Calculated properties

| Compound | System | Method | Remark | Result |
|---|---|---|---|---|
| hydroxylated monoclinic HfO2(001), with 7.6 bridging OH per nm² | reaction O-H* + ZrCl4 → O-ZrCl3* + HCl (first ligand exchange), 1.06 nm² cell | r2SCAN+rVV10 | charges from the smooth valence density | QTAIM charge on the reacting H atom at the transition state 0.48 e; QTAIM charge on the reacting Zr atom at the transition state 2.51 e; QTAIM charge on the reacting Cl atom at the transition state -0.53 e |
| amorphous Si3N4 with surface densities of 4.3 NH2 and 4.3 NH per nm² | reaction N-H* + Hf(NMe2)4 → N-Hf(NMe2)3* + HNMe2 (Hf(NMe2)4 = tetrakis(dimethylamido)hafnium) at a full inhibitor layer of acetic acid (bound by AcOH + NH2* → C2H3O2* + NH3; 4.3 per nm²), less one molecule per cell,, surface cell area 1.16 nm² | r2SCAN+rVV10 | one patch of a glass that a learned potential made; the slab has a lower form | Bader partial charge on the reacting H atom in the transition-state structure 0.49 e; Bader partial charge on the reacting Hf atom in the transition-state structure 2.41 e |